HSE06 run on ScLaO2Te [No. 63] finished: computed band gap = 2.17 eV
r²SCAN run on Nb4InO5F [No. 123] finished: mean Bader charge (In) = 0.90 e, mean Bader charge (Nb) = 1.59 e, mean Bader charge (O) = -1.29 e, mean Bader charge (F) = -0.84 e